Calculated properties

monoclinic V₂Ta₂SrO₁₁ (Cm, No. 8); r²SCAN; cell volume per atom: 14.8 Å^3/atom
tetragonal AgPd₂H₂ (I4/mmm, No. 139); r²SCAN; cell volume per atom: 10.5 Å^3/atom
Zr5Tc (C2/m); r²SCAN; cell volume per atom: 21.5 Å^3/atom
tetragonal Hf₂GaGeTe₂ (P4̄m2, No. 115); r²SCAN; cell volume per atom: 21.3 Å^3/atom
tetragonal CrBaS₂ (P4/nmm, No. 129); r²SCAN+rVV10; cell volume per atom: 23.9 Å^3/atom
C14 Laves phase Tc₂Sc; r²SCAN; cell volume per atom: 16.8 Å^3/atom
Zn2AsPSe6 (R3); r²SCAN+rVV10; cell volume per atom: 23.3 Å^3/atom
orthorhombic Nb₃B₂N (Cmmm, No. 65); r²SCAN; cell volume per atom: 11.3 Å^3/atom